Simulation summary

Compound & Symmetry & Case & Functional & Result \\
\hline
L11 PtCu & - & lead at the platinum position, 1 out of 16 & PET-MAD-S 1.6 (machine-learned potential) & substitution energy 1.46 eV \\
Co₈Au & I4/mmm, #139 & (001) slab, 3.5 Å thick layer & hybrid DFT (HSE06) & theoretical band gap 0.00 eV \\